[ωB97M-V//ωB97X-D3(BJ)] the gas-phase dissociation SiH2I⁻ → SiH2⁻ + I (remark: not checked against measurements): dissociation energy at 0 K = 3.38 eV
[ωB97M-V//ωB97X-D3(BJ)] gas-phase dissociation FeCpEt(CO)⁺ → FeCp(CO) + C2H5⁺ (remark: not checked against measurements): dissociation energy at 0 K = 3.02 eV
[ωB97M-V//ωB97X-D3(BJ)] dissociation of gas-phase YHCl₂⁺ into YHCl⁺ and Cl (remark: not checked against measurements): dissociation energy at 0 K = 2.24 eV
[ωB97M-V//ωB97X-D3(BJ)] dissociation of gas-phase SiFClBr⁺ into SiFCl⁺ and Br (remark: not checked against measurements): dissociation energy at 0 K = 4.02 eV
[ωB97M-V//ωB97X-D3(BJ)] gas-phase dissociation TiCpMe3⁻ → TiCpMe2⁻ + CH3 (remark: not checked against measurements): dissociation energy at 0 K = 2.44 eV
[ωB97M-V//ωB97X-D3(BJ)] gas-phase fragmentation of COS⁺ to O⁺ and neutral CS (remark: not checked against measurements; unsure, as CCSD(T) disagrees): dissociation energy at 0 K = 9.69 eV
[ωB97M-V//ωB97X-D3(BJ)] gas-phase fragmentation of the CoHF⁻ anion to CoH⁻ and atomic fluorine (remark: not checked against measurements; a ground state's spin is unsure): dissociation energy at 0 K = 6.06 eV
[ωB97M-V//ωB97X-D3(BJ)] the gas-phase dissociation MoO2Cl2(NMe3)⁻ → MoO2Cl2⁻ + NMe3 (remark: not checked against measurements): dissociation energy at 0 K = 0.52 eV
[ωB97M-V//ωB97X-D3(BJ)] the gas-phase dissociation MnH(CO)⁻ → Mn(CO)⁻ + H (remark: not checked against measurements; spin-contaminated): dissociation energy at 0 K = 2.75 eV
[ωB97M-V//ωB97X-D3(BJ)] loss of neutral NH₂ from InCl₂(NH₂)⁻ to form InCl₂⁻ in the gas phase (remark: not checked against measurements): dissociation energy at 0 K = 1.39 eV
[ωB97M-V//ωB97X-D3(BJ)] gas-phase fragmentation of GeOCl₂⁺ to O⁺ and neutral GeCl₂ (remark: not checked against measurements): dissociation energy at 0 K = 6.64 eV
[ωB97M-V//ωB97X-D3(BJ)] gas-phase dissociation GeH2(C2H4)⁻ (rearranged) → GeH(C2H4) + H⁻ (remark: not checked against measurements): dissociation energy at 0 K = 2.47 eV
[ωB97M-V//ωB97X-D3(BJ)] the gas-phase dissociation RuF(CO)3⁻ → Ru(CO)3⁻ + F (remark: not checked against measurements; unsure, as CCSD(T) disagrees): dissociation energy at 0 K = 5.20 eV
[ωB97M-V//ωB97X-D3(BJ)] gas-phase dissociation AlMe(NEtMe)⁻ → Al(NEtMe) + CH3⁻ (remark: not checked against measurements): dissociation energy at 0 K = 2.57 eV
[ωB97M-V//ωB97X-D3(BJ)] the gas-phase dissociation AlMe2(StBu)⁻ → AlMe2⁻ + StBu (remark: not checked against measurements): dissociation energy at 0 K = 3.18 eV
[ωB97M-V//ωB97X-D3(BJ)] gas-phase fragmentation of the SeHBr⁻ anion to SeH⁻ and atomic bromine (remark: not checked against measurements): dissociation energy at 0 K = 1.75 eV